a-Al2O3 slab with 7.2 surface OH per nm², Mo(CO)6 adsorbed on a full inhibitor layer of methanesulfonic acid (bound by MeSO3H + OH* → CH3SO3* + H2O; 3.6 per nm²), supercell area of 1.11 nm² / HSE06-D3(BJ)//r²SCAN+rVV10 (remark: not checked against measurements; one patch of a glass that a learned potential made; the slab has a lower form) / molecular adsorption energy (negative if bound) -0.55 eV
a-SiO2 slab with 4.1 surface OH per nm², tetrakis(tert-butoxo)hafnium adsorbed on a full inhibitor layer of acetic acid (bound by AcOH + OH* → C2H3O2* + H2O; 3.4 per nm²), less one molecule per cell,, supercell area of 1.45 nm² / optB88-vdW//r²SCAN+rVV10 (remark: not checked against measurements; one patch of a glass that a learned potential made; the slab has a lower form) / molecular adsorption energy (negative if bound) -1.45 eV
amorphous TiO2 with 4.1 OH per nm², tetrakis(dimethylamido)hafnium adsorbed on a full inhibitor layer of bis(dimethylamino)dimethylsilane (bound by SiMe2(NMe2)2 + H* → SiC4H12N* + C2H7N; 2.0 per nm²), 1.46 nm² cell / optB88-vdW//r²SCAN+rVV10 (remark: not checked against measurements; one patch of a glass that a learned potential made) / molecular adsorption energy (negative if bound) -1.16 eV
hydroxylated m-ZrO2(-111) surface (4.5 bridging OH/nm²), tetrakis(dimethylamido)hafnium adsorbed on a full inhibitor layer of bis(dimethylamino)dimethylsilane (bound by SiMe2(NMe2)2 + H* → SiC4H12N* + C2H7N; 2.3 per nm²), less one molecule per cell,, supercell area of 1.33 nm² / ωB97M-V//r²SCAN+rVV10 (remark: not checked against measurements) / molecular adsorption energy (negative if bound) -2.29 eV
W native oxide, modeled as a-WO3 with 4.1 OH/nm², bis(cyclopentadienyl)dimethylhafnium adsorbed, supercell area of 1.46 nm² / HSE06-D3(BJ)//r²SCAN+rVV10 (remark: not checked against measurements; one patch of a glass that a learned potential made) / molecular adsorption energy (negative if bound) -0.87 eV
amorphous InGaZnO4 with 6.9 OH per nm², tetrakis(dimethylamido)hafnium adsorbed on a full inhibitor layer of aniline (bound by aniline + OH* → C6H6N* + H2O; 4.3 per nm²), less one molecule per cell,, 1.16 nm² cell / HSE06-D3(BJ)//r²SCAN+rVV10 (remark: not checked against measurements; one patch of a glass that a learned potential made; the slab has a lower form) / molecular adsorption energy (negative if bound) -0.97 eV
a-HfO2 slab with 6.7 surface OH per nm², Mo(CO)6 adsorbed, supercell area of 1.19 nm² / ωB97M-V//r²SCAN+rVV10 (remark: not checked against measurements; one patch of a glass that a learned potential made) / molecular adsorption energy (negative if bound) -0.81 eV
clean (0001) facet of Ru, MoO2Cl2 adsorbed, supercell area of 1.01 nm² / r²SCAN+rVV10 (remark: the adsorbed molecule has a nearly broken bond) / molecular adsorption energy (negative if bound) -3.66 eV